Compound, Space group, System, Functional, Remark, Result
ScInN2, #26, "(010) surface, 6.1 Å thick layer", PET-OMAD-S (machine-learned potential), -, E_surf 1.28 J m⁻²
Zn3S2Se, #157, "(10-10) surface, 11.5 Å thick layer", GGA-PBEsol, -, E_surf 0.41 J m⁻²
ZrTiSe2Te2, P2/m, "sheet, 3 layers", HSE06+D3(BJ), -, workfunction 5.06 eV
TiNbSi4, #12, "neutral missing silicon atom (next to 1 Nb, 4 Si and 3 Ti), calculated in a cell of 36 atoms", HSE, -, electronic DOS in a window of about ±0.4 eV centered on the Fermi energy 0.258 states/eV per atom
Sc3Te4, #12, "(110) surface, 11.6 Å thick layer", HSE, -, workfunction 3.99 eV
NiCu4Al2, R3m, "(11-20) surface, 4.0 Å film", MACE-MPA-0 (machine-learned potential), -, E_surf 1.36 J m⁻²
SrPtAl6, #123, "neutral missing aluminum atom (5-fold site), calculated in a cell of 32 atoms", SCAN+rVV10, -, electronic DOS in a window of about ±0.4 eV centered on the Fermi energy 0.309 states/eV per atom
TiWN2, #156, "neutral missing titanium atom (site 2 of 2), 32-atom cell, μ_i = μ_i(pure element)", rev-vdW-DF2, doubtful: it includes the strain energy of another functional's geometry, defect formation energy 3.16 eV
MgZrAg, -, "(110) film, slab thickness of about 12 Å, surface indexed in the ordered cell", HSE, -, calculated bandgap 0.00 eV
TaNbMnB4, Imm2, "(010) surface, 4.8 Å film", r²SCAN, -, electronic DOS in a window of about ±0.2 eV centered on the Fermi energy 0.375 states/eV per atom; spin polarisation of the electronic states near the Fermi level 2.76 %; maximum local spin moment 3.750 μB
LuFe4B, #191, -, r²SCAN, -, electronic DOS in a window of about ±0.4 eV centered on the Fermi energy 0.480 states/eV per atom; spin polarisation of the electronic states near the Fermi level -29.58 %; maximum local spin moment 2.765 μB
Sc4GeTe4, #12, "bismuth incorporated on the tellurium sublattice (4-fold site), substitution level 1/24", GGA-PBEsol, -, electronic DOS in a window of about ±0.4 eV centered on the Fermi energy 0.242 states/eV per atom
TiPt2Ga, #59, "neutral gallium-on-titanium antisite, calculated in a cell of 32 atoms", r²SCAN, -, electronic DOS in a window of about ±0.4 eV centered on the Fermi energy 0.508 states/eV per atom
Zr8Cu, #139, "(100) surface, 18.9 Å thick layer", vdW-DF3-opt1, -, electronic DOS in a window of about ±0.2 eV centered on the Fermi energy 1.331 states/eV per atom
HfNbTi2C4, Cm, -, HSE, -, calculated bandgap 0.00 eV
Nb4ZnAlC2, #187, "neutral zinc-on-carbon antisite, 32-atom cell, μ_i = μ_i(pure element)", GGA-PBEsol, -, defect formation energy 5.53 eV
YPt2Ge2, #129, -, SevenNet-l3i5 (machine-learned potential), doubtful: it relaxed to a cell whose proportions differ from the given one's by over 8%; without LO-TO splitting, highest phonon wavenumber at q = 0 (without LO–TO splitting) 252 1/cm
CdHgZn2Se4, #6, -, Stillinger-Weber (force field), -, volume 25.2 A^3/atom
Fe3Si, #225, "zinc incorporated on the iron sublattice (next to 4 Fe and 4 Si), substitution level 1/24", GGA-PBEsol, -, substitution energy E_sub 1.27 eV
VAu3, #194, "(0001) surface, 6.9 Å thick layer", MS-PBEl, not the ground state, electronic DOS in a window of about ±0.2 eV centered on the Fermi energy 0.791 states/eV per atom; spin polarisation of the electronic states near the Fermi level 53.61 %; maximum local spin moment 2.583 μB
La5InAl4, #123, "thallium incorporated on the aluminum sublattice (site 2 of 2), substitution level 1/16", GGA-PBEsol, -, electronic DOS in a window of about ±0.4 eV centered on the Fermi energy 0.614 states/eV per atom
GaMg3, #221, -, r²SCAN, -, calculated bandgap 0.00 eV
A15 Fe, -, "(001) surface, 7.2 Å thick layer", r²SCAN, -, mean nearest-neighbour distance 2.327 Å; geometric slab thickness excluding atomic radii 6.898 Å; shortest interatomic contact 2.262 Å
Hf3NiSi3, #12, -, HSEsol, -, electronic DOS in a window of about ±0.4 eV centered on the Fermi energy 0.319 states/eV per atom